Simulation summary

Calculations on the Cl_{O}–F_{O} center in monoclinic O2Zr (charge 0, on the O site with 3 Zr at 2.05 to 2.16 Å, atom: Cl with 4 Zr at 2.46 to 3.13 Å, 1 F at 2.59 Å and 8 O at 2.72 to 3.06 Å, part of the defect) with r2SCAN ΔSCF (remark: such values missed their lab check, which had only other elements) yield a Cl 2p BE shift referenced to the chlorine-on-oxygen defect with charge +1 of -0.35 eV, an initial-state term of ΔEB(Cl 2p) (reference: Cl on the O site, defect charge +1) of -0.24 eV and a core-hole screening contribution to the Cl 2p binding-energy shift with respect to substitutional Cl_O with charge +1 of -0.11 eV. Calculations on an In atom (neighbours O at 2.14, 2.23, 2.24, 2.24 and 2.42 Å; H at 1.81 Å; nearest metal Zn at 3.01 Å; 1.8 Å from the defect) at an O vacancy with one H 2.1 Å away (charge -1; as H on metal; the missing O was bonded to 3 In; the metals nearest to the vacant site are In at 1.8 Å, In at 2.1 Å, In at 2.5 Å, In at 3.7 Å and In at 3.7 Å) in a-In–Ga–Zn–O with cation ratio In:Ga:Zn = 3:1:2 with HSE06 ΔSCF on r2SCAN geometries (remark: not checked against measurements; a learned potential made the glass; the structure isn't a minimum in HSE06; it may ionize in a larger cell; metals trap two of the electrons, and in HSE06 such forms are almost never as stable as charge +1; without the cell's charged background, about 0.2 eV higher per unit of positive charge) yield an EB(In 3d) − ⟨EB(In 3d, defect-free film)⟩ of -0.20 eV. Calculations on aqueous Si-O scission with HF2⁻ as the etching species (SiF3-OSiH3 cluster for SiO2) (1 further explicit water, etchant at 1 mol/L, associative path) with ωB97M-V/SMD//B3LYP-D4 (remark: this method missed its lab check; the change with temperature is unreliable; with so few waters the barrier may be far off) yield a Gibbs energy of activation at 80 °C taken as the largest increase from the reactants or any preceding minimum of 36.4 kJ/mol and a log10 of the reaction rate per bond in 1/s from the Eyring equation at 80 °C with 1 M etchant of 7.5. With r2SCAN+rVV10, we obtain for Cl-covered Au(111) at a coverage of 3.4 Cl atoms/nm², starting from the clean surface (0.87 nm² cell) (remark: this method missed its lab check on level shifts) an E_vac − EF of 5.81 eV and a shift in work function (ΔΦ) caused by the surface modification of 0.54 eV.